Calculated properties

r²SCAN+rVV10 run on Cl-covered Pt(111) at a coverage of 15.0 Cl atoms/nm², starting from the clean surface, 0.80 nm² cell (remark: a rebuilt layer, which a real surface needn't reach; r2SCAN+rVV10's magnetism here may be an artefact) finished: number of back bonds broken in the simulation cell = 17
r2SCAN meta-GGA run on TiN [Fm-3m], free-standing 0.61 nm thick (111) film, 5 atomic layers, both faces Ti-terminated, 300 K, current along [1-21] (remark: not checked against measurements; magnetic here, unlike the bulk, perhaps spuriously) finished: width-normalized ballistic conductance at ΔEF = -0.2 eV = 5.17 G₀/nm, width-normalized ballistic conductance at ΔEF = -0.1 eV = 5.04 G₀/nm, width-normalized ballistic conductance at ΔEF = +0.1 eV = 5.79 G₀/nm, width-normalized ballistic conductance at ΔEF = +0.2 eV = 6.24 G₀/nm
r²SCAN ΔSCF on r²SCAN+rVV10 geometries run on OH-terminated amorphous HfO2 (6.7 OH nm⁻²), O atom (in ClMoO2; bonded to Mo) of the adsorbed product of the step O-H* + MoO2Cl2 → O-MoO2Cl* + HCl, coverage 0.84 per nm² (remark: not checked against measurements; one small patch, and a learned potential made the glass; the product may have lower forms) finished: O 1s BE shift (reference: O attached to Mo in MoO2Cl2 vapor) = -3.05 eV, O 1s CLS in the initial-state approximation, relative to O bonded to Mo in isolated MoO2Cl2 molecules = -1.76 eV, O 1s core-level shift minus its initial-state part, relative to O bonded to Mo in gas-phase MoO2Cl2 = -1.29 eV
scalar-relativistic r²SCAN run on two-atom system of uncharged In and Bi in free space, lowest electronic state found, classical scattering by the repulsive part of the potential, In striking Bi at rest, by laboratory energy (remark: not checked against measurements) finished: stopping cross section due to elastic nuclear collisions at 155 eV = 418 eV Å², stopping cross section due to elastic nuclear collisions at 465 eV = 835 eV Å², stopping cross section due to elastic nuclear collisions at 1549 eV = 1630 eV Å², stopping cross section due to elastic nuclear collisions at 4648 eV = 2730 eV Å²
scalar-relativistic CCSD(T) run on an isolated pair of neutral Fe and Tl atoms, lowest electronic state found, head-on collision, by centre-of-mass energy (remark: not checked against measurements; lacks spin-orbit coupling, which matters here) finished: closest-approach distance at 1 eV = 2.096 Å, closest-approach distance at 100 eV = 1.144 Å
r²SCAN+rVV10//rev-vdW-DF2 run on the reaction Me-amd* → CH3CNCH3* + CH3N* on Al/Sc-terminated Al3Sc(111), Me-amd: N,N'-dimethylacetamidinate (remark: the same calculation in rev-vdW-DF2 missed its lab check) finished: ETS − EIS, with the adsorbed reactant as initial state = 0.29 eV
ωB97M-V//ωB97X-D3(BJ) run on gas-phase dissociation MgCl(OtBu)⁺ → Mg(OtBu)⁺ (rearranged) + Cl (remark: not checked against measurements) finished: dissociation energy D_0 = 2.87 eV
rev-vdW-DF2 run on I-substituted Rh(111) (one host atom replaced in the top layer), I relaxes off the site finished: z(I) − z(top atoms of clean surface) = 1.28 Å, I off-centering distance = 1.35 Å, minimum I–Rh interatomic distance = 2.69 Å, Bader net atomic charge Q(I) = -0.02 e, largest shift in a host atom's position = 0.09 Å
r²SCAN with HSE06 band edges run on zircon-type ZrSiO4, aluminum-on-silicon substitution (Al_Si), in the growth that favours it most, with chemical potentials relative to the elements of -6.62 eV for Al and -7.11 eV for Si (remark: not checked against measurements) finished: ΔEf(q = +1) with the Fermi energy at the VBM = 3.05 eV, ΔEf(q = -1) with the Fermi energy at the VBM = 3.37 eV, formation energy for EF in the middle of the band gap = 0.15 eV
a collision-limit estimate on ωB97M-V//PBE0-D3(BJ) run on gas-phase reaction Si(NMe2)3(StBu) → Si(NMe2)3 + StBu (remark: not checked against measurements) finished: log10 of the upper limit to the high-pressure-limit rate constant (s⁻¹) at 200 °C = -21.5, log10 of the upper limit to the high-pressure-limit rate constant (s⁻¹) at 300 °C = -14.1, log10 of the upper limit to the high-pressure-limit rate constant (s⁻¹) at 400 °C = -8.9
B2GP-PLYP-D3(BJ)//ωB97X-D3(BJ) run on reaction Rh(CO)4(g) + e⁻ → Rh(CO)3⁺(g) + CO(g) + 2e⁻ (remark: not checked against measurements) finished: thermodynamic threshold (T = 0 K) = 8.67 eV
r²SCAN+rVV10//rev-vdW-DF2 run on cyclo[C(CH2CH3)CH2CH2CH2CH2]* → cyclo[C(CH2CH3)CH2CH2CH2CH]* + H* on Ni/Si-terminated NiSi(111) (remark: not checked against measurements) finished: reaction energy with each species adsorbed separately = -0.50 eV